DFT results

monoclinic HfPtS4 (P2/m) by GW (G0W0@PBE) => calculated smallest direct gap 1.493 eV
B2 RuSi by revPBE => bulk modulus 235 GPa
trigonal PdNi7Si4 (P-3m1), external pressure of 5 GPa by BLYP => density of states within about 0.4 eV of the Fermi level 0.481 states/eV per atom
tetragonal HfTiSe4 (P-4m2) by PBE => lowest optical phonon at the zone centre (negative if imaginary) -87.42 cm⁻¹
trigonal SiGe (P3m1), [1-100] axis strained uniaxially by +1% by PBE => calculated smallest direct gap 0.410 eV
monoclinic BAl5P6 (Cm) by PET-OMAD-S (machine-learned potential) => shear modulus (Hill average) 46.67 GPa, Young's modulus (Hill average) 119.2 GPa, Poisson's ratio (Hill average) 0.277, Vickers hardness (empirical estimate) 7.047 GPa, longitudinal speed of sound in a polycrystal 7.878 km/s, transverse speed of sound in a polycrystal 4.376 km/s
trigonal NbSi5C3Ge3 (P3m1), (0001) in-plane biaxial strain of +3.6%, no out-of-plane cell relaxation by PBE => density of states within about 0.4 eV of the Fermi level 0.292 states/eV per atom, energy relative to the unstrained cell 23.70 meV/atom, mean in-plane stress, positive in tension 6.613 GPa
trigonal Cd2ZnSe3 (P3m1) by LDA => shear modulus (Hill average) 19.57 GPa, Young's modulus (Hill average) 52.92 GPa, elastic constant C11 88.55 GPa, elastic constant C12 44.49 GPa, elastic constant C13 42.12 GPa
Ga4Al2P3As3 (Cm), +3% uniaxial strain along [010], other dimensions held by mBJ => calculated band gap 1.59 eV
tetragonal NaNb4O5F (P4/mmm), (001) in-plane biaxial strain of +2%, no out-of-plane cell relaxation by optB88-vdW => density of states within about 0.4 eV of the Fermi level 0.248 states/eV per atom, energy relative to the unstrained cell 15.78 meV/atom, mean in-plane stress, positive in tension 9.162 GPa
cubic BaSnO3 (Pm-3m) by GLLB-SC (remark: doubtful) => hole mass (harmonic mean over directions) 1.297 m_e
monoclinic NbGeO4 (P2/c) by MACE-MPA-0 (machine-learned potential) (remark: without LO-TO splitting) => top optical phonon 579 cm⁻¹